Simulation summary

| Crystal | Space group | Case | Theory | Result | lab value |
|---|---|---|---|---|---|
| LiCrS2 | Fd-3m | - | r²SCAN+rVV10 | density 3.28 g/cm³; energy above competing phases 16 meV/atom; cohesive energy 4.17 eV/atom | LiCrS2 (ordered NiAs type, P-3m1): density 3.26 g/cm³ (X-ray density, X-ray diffraction) |
| NaScSbBr | P4/mmm | NSP calculation | DFT (r2SCAN) | density 4.33 g/cm³; cohesive energy 3.67 eV/atom; states at Fermi level 0.07 per eV per atom | - |
| Eu2MgCl6 | P-3 | - | DFT (r2SCAN) | volume 23.5 Å³ per atom | - |
| V$_{3}$PS$_{3}$ | P6$_{3}$/m | - | the learned potential PET-OMATPES, at its own relaxed structure and not DFT's | volume in a learned potential, at its own relaxed structure 17.78 Å³ per atom; formation energy in a learned potential, at its own relaxed structures -1.077 eV per atom; energy above rivals in a learned potential, at its own relaxed structures 26 meV per atom | - |